Sc6Sn2O (P-3m1, No. 164), (20-21) slab / r2SCAN / work function: 3.5 eV
HfB (I4_1/amd, No. 141) / r2SCAN / bulk modulus: 203 GPa
Li4CaSn2Ge2Te7 (C2/m, No. 12) / r2SCANh / calculated least direct gap: 1.47 eV / calculated band gap with spin-orbit coupling: 1.34 eV / density: 4.98 g/cm³ / energy above competing phases: 69 meV/atom
Au5Si3 (Pnc2, No. 30) / r2SCAN / net moment: 0.0 μB per atom
ilmenite-type TiSnO3 / r2SCAN / energy of formation: -2.5 eV per atom
Sr4Cu2O7 (C2/m, No. 12) / r2SCAN+U / calculated band gap: 1.2 eV
PtAsP (P2_13, No. 198) / r2SCAN+rVV10, without spin-orbit coupling, averaged at 300 K, over all directions / mean hole mass: 0.23 mₑ
body-centered cubic SF6 / rev-vdW-DF2 / energy of formation: -1.8 eV per atom
VFeCoBe (F-43m, No. 216), temperature: 300, mass of: Be, mass: 4.5 / Boltzmann equation in the hybrid HSE06, with Be's mass set to 4.5 / share of the lattice thermal conductivity that is tunnelling between modes at 300 K by the Boltzmann equation in HSE06, with one element's mass changed: 0.00 % / share of the heat-carrying phonons' scattering that is by four-phonon collisions at 300 K by the Boltzmann equation in HSE06, with one element's mass changed: 10.0 % / free path beyond which half of the heat is carried at 300 K by the Boltzmann equation in HSE06, with one element's mass changed: 209.2 nm / lattice thermal conductivity along a at 300 K by the Boltzmann equation in HSE06, with one element's mass changed: 190.03 W/(m K) / lattice thermal conductivity along b at 300 K by the Boltzmann equation in HSE06, with one element's mass changed: 190.03 W/(m K) / lattice thermal conductivity along c at 300 K by the Boltzmann equation in HSE06, with one element's mass changed: 190.03 W/(m K)
ScTi4C4O (P42/m), (001) surface / r2SCAN / surface energy: 1.7 J/m²
NaAl4Mo3Re4O27 (Pmc2_1, No. 26) / r2SCAN / net moment: 0.0 μB per atom
MgTi(PO4)2 (C2/m, No. 12) / r2SCAN / shear modulus: 69 GPa / Young's modulus: 164 GPa
Ca2InGa2GeSi2O12F (P21/m) / G0W0 with spin-orbit coupling / calculated band gap: 5.3 eV
Th2C3 (I-43d), (321) surface / r2SCAN (remark: perhaps lowered by a distortion) / surface energy: 1.5 J/m²
SrPtO3 (Cmcm, No. 63), temperature: 300 / HSE06 / lattice thermal conductivity along c at 300 K by the Boltzmann equation in HSE06: 22.85 W/(m K)
GaAlF6 (R-3, No. 148), temperature: 300 / HSE06 / lattice thermal conductivity along c at 300 K by the Boltzmann equation in HSE06: 10.34 W/(m K)